LiLa2FeO6 (R-3), Sc substituting for La, 1 in 8 / DFT-r2SCAN (remark: not the ground state) / substitution energy: 1.51 eV